Calculated properties

amorphous InGaZnO4 with a low mass density of 5.24 g cm⁻³, O atom (bonded to 3 In; to 4 In without the defect; 3.54 Å from the defect) at interstitial H (charge +1; as a hydroxyl; nearest metals In at 2.8 Å, Zn at 2.9 Å, In at 3.0 Å, Zn at 3.0 Å and In at 3.1 Å) by r2SCAN (remark: not checked against measurements; a learned potential made the glass; includes a lasting rearrangement of the glass; without the cell's charged background, about 0.2 eV higher per unit of positive charge; with the core hole its sign may differ) → initial-state O 1s binding energy relative to the average for oxygen in the defect-free film -0.35 eV, initial-state ΔBE(O 1s) vs. the same atom without the defect -0.28 eV